formula, symmetry, system, method, specific surface energy [J/m²]
intermetallic PtPb2, Fm-3m, (111) facet, r2SCAN meta-GGA, 0.44